Computed values

- Al2Ga2N3As in P3m1, No. 156: DFT (PBE) electronic density of states near the Fermi level (within about 0.4 eV) 0.128 states/eV per atom
- Al2GaAs3 in I-4m2, No. 119, (100)-oriented surface, 6.0 Å slab: DFT-LDA VBM depth below vacuum 5.30 eV
- GaSb in P3m1, No. 156: r2SCAN meta-GGA lattice parameter along the a axis 4.321 Å, length of lattice vector c 7.129 Å
- CoRhFe2 in Cmcm, No. 63, (001)-oriented surface, 4.1 Å slab: DFT (PBE) electronic density of states near the Fermi level (within about 0.2 eV) 0.709 states/eV per atom, spin polarization near E_F -62.06 %, largest local spin magnetic moment μ_spin 3.030 μB
- wurtzite CdS in P63mc, No. 186, (11-20)-oriented surface, 6.2 Å slab: HSE06@PBE EA 3.76 eV [measured: CdS (P63mc): electron affinity = 4.5 eV (approximate value)]
- Sb4Se3Te3 in Pm, No. 6, two-dimensional (2D) nanosheet, 2L: r2SCAN+D3(BJ) VBM depth below vacuum 4.79 eV
- TiZrGe2Si2 in F222, No. 22, (110)-oriented surface, 4.4 Å slab: r2SCAN meta-GGA surface energy 1.20 J/m²
- GaTe in R3m, No. 160, two-dimensional (2D) nanosheet, 1 layer thick: PBE+D3(BJ) hole effective mass m_h* harmonically averaged over directions 2.168 mₑ